Simulation summary

Q: What does DFT (LDA) give for Cu4Al4S4TeSe3 (Pm, no. 6) (remark: doubtful: it includes the strain energy of another functional's geometry)?
A: The energy of mixing from CuAlSTe and CuAlSSe in the Ama2 structure is 9.952 meV/atom.